| Compound | Symmetry | Method | Result |
|---|---|---|---|
| BaMg2Al2 | I4/mmm, no. 139 | DFT (r2SCAN) | NN Al–Al separation 2.64 Å; shortest Mg–Al bond length 2.92 Å; shortest Ba–Al bond length 3.64 Å |
| YbPd2Si | Pnma, no. 62 | DFT (r2SCAN) | magnetic moment 0.1 Bohr magnetons per atom |
| Ba3La7Cr7Ti3O30 | P1, no. 1 | r²SCAN+U | single-crystal elastic constant C44 78.1 GPa; single-crystal elastic constant C55 98.0 GPa; single-crystal elastic constant C66 107 GPa; single-crystal elastic constant C14 0.3 GPa; single-crystal elastic constant C15 0.2 GPa; single-crystal elastic constant C16 -0.4 GPa |
| Nb3Au2 | I4/mmm, no. 139 | DFT (r2SCAN) | E_f -0.2 eV per atom |